DFT results

α-GaN, Li_i–Al_Ga / HSE (remark: shallow levels aren't counted) / most favorable charge state for all EF from VBM to CBM 1 e
zincite (ZnO), H_i–Li_Zn / HSE (remark: shallow levels aren't counted) / most favorable charge state for all EF from VBM to CBM 0 e
diamond-cubic Ge, H_i–S_Ge / HSE (remark: shallow levels aren't counted) / most favorable charge state for all EF from VBM to CBM 1 e
zinc-blende InP (F-43m), Mg on In's site next to N on P's site / HSE (remark: shallow levels aren't counted) / most favorable charge state for all EF from VBM to CBM -1 e
beta-SiC, N_C–B_Si / HSE (remark: shallow levels aren't counted) / most favorable charge state for all EF from VBM to CBM 0 e
InGaZnO4 (P2/m), Si on Ga's site next to interstitial H, an ordered alloy / HSE (remark: shallow levels aren't counted) / most favorable charge state for all EF from VBM to CBM 2 e
β-Ga2O3, Cl_O–Cl_O / HSE (remark: shallow levels aren't counted) / most favorable charge state for all EF from VBM to CBM 2 e
2H-MoS2 (P63/mmc, hexagonal), Se_S–Nb_Mo / HSE (remark: shallow levels aren't counted) / most favorable charge state for all EF from VBM to CBM -1 e
diamond cubic Si, P_Si–B_Si / HSE (remark: shallow levels aren't counted) / most favorable charge state for all EF from VBM to CBM 0 e
zinc-blende SiGe (F-43m), B on Si's site next to interstitial H, an ordered alloy / HSE (remark: B_Si–H_i(0) can rearrange into a lower defect; shallow levels aren't counted) / most favorable charge state for all EF from VBM to CBM 0 e
α-SnO, Y_Sn–K_Sn / HSE (remark: shallow levels aren't counted) / most favorable charge state for all EF from VBM to CBM 0 e
rutile GeO2, Si_Ge–F_O / HSE (remark: shallow levels aren't counted) / most favorable charge state for all EF from VBM to CBM 1 e